DFT results

DFT (r2SCAN) run on ruthenium (Fm-3m, No. 225), compression ∥ [100], all other σ_ij = 0 (remark: run without spin, though a magnetic state lies lower at the highest stress) finished: length of the most stretched Ru–Ru bond at 0% compressive strain = 2.676 angstrom, length of the most stretched Ru–Ru bond at 0.8% compressive strain = 2.683 angstrom, length of the most stretched Ru–Ru bond at 2% compressive strain = 2.695 angstrom, length of the most stretched Ru–Ru bond at 4% compressive strain = 2.714 angstrom, length of the most stretched Ru–Ru bond at 6% compressive strain = 2.733 angstrom, length of the most stretched Ru–Ru bond at 8% compressive strain = 2.755 angstrom